{"formula": "Si", "case": "Cu substitutional, charge +1, spin 1, about C3v symmetry, nucleus: Si with 4 Si at 2.35 to 2.36 Å, 3.85 Å from the atom with the most spin, mean of 6 alike", "xc": "PBEsol on HSE06 geometries", "remark": "the ground state is unsure; the isotropic part lacks core polarization", "A_iso(²⁹Si) [MHz]": -3.62, "anisotropic part b of the silicon-29 hyperfine interaction (where A∥ = a + 2b) [MHz]": -1.93}
{"formula": "Br-exchanged β-Si3N4(0001) (initially 6.0 NH2 and 6.0 NH per nm², 2.0 NH2 per nm² replaced by Br)", "case": "reaction NH2(surface) + HBr(g) → Br(surface) + NH3(g), 1.50 nm² supercell", "xc": "HSE06//r2SCAN+rVV10", "remark": "not checked against measurements", "coverage-averaged reaction energy, 0 → this coverage [eV]": -0.39, "average reaction energy from 0.7 per nm² to this coverage [eV]": -0.40}